O-vacancy defect with NH added, near the a-SiO2/a-InGaZnO4 heterointerface, 6.4 Å into the amorphous InGaZnO4 from interface 1 by DFT (r2SCAN) (remark: one site in one model; a nearby site is lower; a lower state of another sort isn't counted; a lower structure may be missing; the passivant doesn't stay bonded at the defect; includes a wider rearrangement of the stack; an unsure charge correction; not checked against measurements) -> passivation energy E_pass with N2 and H2 molecules as atom reservoirs, negative for exothermic, at mid-gap EF of amorphous InGaZnO4 0.09 eV, passivation energy, NH3 in and H2 out, exothermic < 0, Fermi level at amorphous InGaZnO4 mid-gap 1.08 eV
Si(001) surface covered with SiO2, Si dangling bond (backed by three Si, a model of the Pb1 centre) with added NH2 near the interface, 0.7 Å into the Si from interface 2 by HISS (remark: one site in one model; the site was built around H, so may be tight; a lower structure may be missing; not checked against measurements) -> passivation reaction energy (negative if exothermic) exchanging atoms with N2 molecules and H2 molecules (Fermi level at mid-gap of Si) -2.43 eV, energy change on passivation by NH3, giving off 1/2 H2, with the Fermi level at the centre of the silicon band gap (negative if energy is released) -1.20 eV
O vacancy with added NH near the interface of amorphous Al2O3 on bixbyite In2O3(001), 0.0 Å into the bixbyite In2O3 from interface 1 by hybrid DFT (HSE06) (remark: one site in one model; not checked against measurements) -> passivation reaction energy (negative if exothermic) exchanging atoms with N2 molecules and H2 molecules (Fermi level at mid-gap of bixbyite In2O3) 0.16 eV, passivation reaction energy (negative if exothermic) from NH3, releasing H2 (Fermi level at mid-gap of bixbyite In2O3) 1.27 eV